## amorphous Ta2O5 film with TiN(001) top and bottom electrodes and 5.2 × 10¹⁴ cm⁻² of extra oxygen, model's 3 Ta atoms bonded to seven O in the amorphous Ta2O5 in a stack
PBEsol on r2SCAN geometries results
remark: atoms' shifts narrowly missed their lab check; one small model of the interface; the shift's zero is unsure by a few tenths of an eV
Ta 4f ΔBE (initial state, mean) vs. the a-Ta2O5 average at 3–5.5 Å from the metal: 0.48 eV
Ta 4f ΔBE (initial state, min) vs. the a-Ta2O5 average at 3–5.5 Å from the metal: 0.42 eV
maximum Ta 4f initial-state CLS with respect to the average line position 3–5.5 Å from the metal in a-Ta2O5: 0.52 eV

## HfO2 (amorphous) contacted on both sides by TaN(001), model's 4 Ta atoms bonded to five N in the electrode in a stack
PBEsol on r2SCAN geometries results
remark: atoms' shifts narrowly missed their lab check; one small model of the interface
average Ta 4f core-level shift in the initial-state approximation, relative to the mean binding energy inside the electrode: -0.44 eV
min. initial-state Ta 4f BE shift vs. the mean BE inside the electrode: -0.52 eV
maximum initial-state contribution to the Ta 4f binding-energy shift, measured from the mean line inside the electrode: -0.34 eV